* a-Al2O3 (7.2 OH/nm²), pentanenitrile adsorbed, simulation cell cross-section 1.11 nm²: r²SCAN+rVV10 (remark: one patch of a glass that a learned potential made; the slab has a lower form) shortest distance from the molecule's N to the surface's Al 2.04 Å, net Bader charge of the adsorbed molecule 0.01 e